Simulation summary

When a neutral niobium vacancy (VNb) (site 3 of 3) in orthorhombic TaNb<sub>3</sub>N<sub>4</sub> [Pmm2] (simulation box of 32 atoms) is calculated with r2SCAN, the mean outward shift of the defect site's first shell of neighbours is 0.081 Å and the largest shift of a host atom is 0.105 Å. When neutral zirconium on the tin site (ZrSn) in cubic Zr<sub>6</sub>AlSn [Pm-3] (simulation box of 32 atoms) is calculated with r2SCAN, the mean outward shift of the defect site's first shell of neighbours is -0.035 Å and the largest shift of a host atom is 0.062 Å. When a neutral tellurium vacancy (VTe) in trigonal PtTe<sub>2</sub> [P-3m1] (simulation box of 27 atoms) is calculated with PBEsol, the mean outward shift of the defect site's first shell of neighbours is 0.119 Å and the largest shift of a host atom is 0.187 Å. When a neutral copper vacancy (VCu) in hexagonal BaCuP [P6<sub>3</sub>/mmc] (simulation box of 24 atoms) is calculated with LDA, the mean outward shift of the defect site's first shell of neighbours is 0.106 Å and the largest shift of a host atom is 0.106 Å.